Simulation summary

Cd2F8Si (space group C2/m) by HSE06 hybrid DFT → theoretical VBM–CBM gap 6.14 eV
strontium magnesium arsenide SrMg2As2 (space group P-3m1) by HSE06 hybrid DFT → theoretical VBM–CBM gap 1.95 eV
Sr4TiOsO8 (space group Cmmm) by HSE06 hybrid DFT → theoretical VBM–CBM gap 0.76 eV
potassium cerium hafnium selenide K3Ce3HfSe8 (space group R-3m) by r2SCAN+rVV10 → theoretical VBM–CBM gap 0.64 eV
thallium strontium iron bromide Tl2SrFeBr6 (space group P-1) by HSE06 hybrid DFT → theoretical VBM–CBM gap 3.77 eV
VI2·2H2O (space group P-1) by HSE06 hybrid DFT → theoretical VBM–CBM gap 3.69 eV
titanium niobium oxide TiNb3O6 (space group R-3) by HSE06 hybrid DFT → theoretical VBM–CBM gap 1.37 eV
BaTi(AsO4)2 (space group C2/m) by GW (G0W0 from r2SCAN) → theoretical VBM–CBM gap 5.17 eV
potassium magnesium phosphide KMgP (space group P4/nmm) by HSE06 hybrid DFT → theoretical VBM–CBM gap 2.50 eV
iron cobalt boride FeCoB2 (space group Amm2) by r2SCAN meta-GGA → theoretical VBM–CBM gap 0.00 eV
LaRhCuSn2 (space group P4/nmm) by r2SCAN meta-GGA → theoretical VBM–CBM gap 0.00 eV
cesium copper americium bromide Cs2CuAmBr6 (space group Fm-3m) by HSE06 hybrid DFT → theoretical VBM–CBM gap 1.10 eV
sodium magnesium nickel fluoride Na2MgNiF6 (space group P2_1/c) by r2SCAN+U → theoretical VBM–CBM gap 5.49 eV
Ba5Si3 (space group P4/ncc) by r2SCAN meta-GGA → theoretical VBM–CBM gap 0.00 eV
C6H6N4S4 (space group C2/c) by HSE06 hybrid DFT → theoretical VBM–CBM gap 4.39 eV
potassium copper tantalum sulfide K2CuTaS4 (space group Fddd) by HSE06 hybrid DFT → theoretical VBM–CBM gap 3.40 eV